First-principles data

formula; symmetry; system; functional; remark; result
Y₃NiAlS₇; P6₃, no. 173; -; r2SCAN0; -; "calculated widest gap near the Fermi level 3.908 eV; calculated gap between filled and empty levels 3.908 eV; largest spin moment on one atom 1.569 μB"
VNbO4; Pbcn; Mg substituting for V, 1 in 8; PBEsol; -; "density of states within about 0.4 eV of the Fermi level 0.344 states/eV per atom; spin polarisation near the Fermi level 72.20 %; net spin moment of the cell 12.98 μB; largest spin moment on one atom 1.320 μB"
Hf₂Pt₉Pd; P4/mmm, no. 123; -; LDA; doubtful; density of states within about 0.4 eV of the Fermi level 0.835 states/eV per atom
CsBrF₆(112̄0); R3̄m, no. 166; 11.5 Å thin film; HSE06; -; ionization energy 8.88 eV
Ba₃SrPBr₅; Imm2, no. 44; -; HSE06; -; mean distance from Ba to its 6 nearest neighbours 3.286 Å
Ba₂Au₃SnSb₄; C222, no. 21; Y(Ba) defect, 1/6 substitution; SOGGA11; doubtful: it includes the strain energy of another functional's geometry; substitution energy 0.93 eV
Cu2C3S3; P-1; Pt substituting for Cu (site 3 of 3), 1 in 8; SG4; -; density of states within about 0.4 eV of the Fermi level 0.245 states/eV per atom
chalcopyrite AgAlTe₂; -; Hg(Ag) defect, 1/8 substitution; PBEsol; doubtful; "net spin moment of the cell 0.499 μB; largest spin moment on one atom 0.103 μB"
SrTe(101̄0); P6₃/mmc, no. 194; 11.9 Å thin film; PBEsol+D3(BJ); -; ionization energy 4.97 eV
Cr₆FeCoB₄; Amm2, no. 38; -; PBEsol; -; "density 7.328 g/cm³; mean distance to the nearest neighbour 2.126 Å; lattice constant a 4.172 Å; lattice constant b 7.090 Å; lattice constant c 7.201 Å; mean distance from Fe to its 15 nearest neighbours 2.471 Å"
VN; I41md; (110) surface, 7.5 Å film; r2SCAN+rVV10; -; ionization energy 3.23 eV
FeInGaO₄; Imma, no. 74; V(Ga)× defect, supercell of 28 atoms; PBEsol; -; "density of states within about 0.4 eV of the Fermi level 0.299 states/eV per atom; spin polarisation near the Fermi level -44.02 %; net spin moment of the cell 18.93 μB; largest spin moment on one atom 3.756 μB"
MgSc₃Ni₂(110); P4/mmm, no. 123; 6.7 Å thin film; HSE06; -; calculated band gap 0.00 eV
Ti₂SiN; P6₃/mmc, no. 194; V(Ti)× defect, supercell of 32 atoms; r2SCAN+D3(BJ)-ATM; -; density of states within about 0.4 eV of the Fermi level 0.401 states/eV per atom
Hf₂CoCuGe₂(112̄0); P3m1, no. 156; 4.1 Å thin film; r2SCAN; -; density of states within about 0.2 eV of the Fermi level 0.456 states/eV per atom
Sc4PtAu3; Pmmm; neutral Au vacancy (8-fold site), 32-atom cell; r2SCAN+rVV10; -; density of states within about 0.4 eV of the Fermi level 0.672 states/eV per atom
K₂Li₂HfSe₄(010); C2/m, no. 12; 4.0 Å thin film; r2SCAN+rVV10+SOC; doubtful: it includes the strain energy of another functional's geometry; surface energy 0.38 J/m2
PbNbO₃; Pm3̄m, no. 221; V(Nb)× defect, 40-atom cell, μ_i = μ_i(pure element); r2SCAN; -; defect formation energy 1.52 eV
Zr4ZnN3; P63/mmc; Ni substituting for Zn, 1 in 6; HSE06; -; substitution energy 0.96 eV
rock-salt InSe; Fm-3m; Na substituting for In, 1 in 16; PBEsol; -; substitution energy -1.36 eV
SrLa₂AlO; P4/mmm, no. 123; -; PBEsol; -; density of states within about 0.4 eV of the Fermi level 0.569 states/eV per atom
Ag₄GeSb₃Te₈; R3̄m, no. 166; -; PBEsol; -; energy of formation -0.08 eV/atom
CrMn₂Co; P4/mmm, no. 123; Mn(Cr)× defect, supercell of 32 atoms; PBEsol; doubtful; "density of states within about 0.4 eV of the Fermi level 0.747 states/eV per atom; spin polarisation near the Fermi level 34.71 %; net spin moment of the cell 39.29 μB; largest spin moment on one atom 2.359 μB"
Ca₂ZnGa₆; C2/m, no. 12; -; HSE06; -; calculated band gap 0.00 eV